DFT results

A-type La2O3, Mn(i) by r2SCAN with HSE06 band edges (remark: a lower state may be missing; less sure for a partly filled d or f shell; r2SCAN misplaces the host's 4f levels; a charge may not be stable; the host's gap may be too narrow) => (-5/-4) level relative to the valence band maximum 5.00 eV, (-5/-4) level's depth below the conduction band minimum 0.28 eV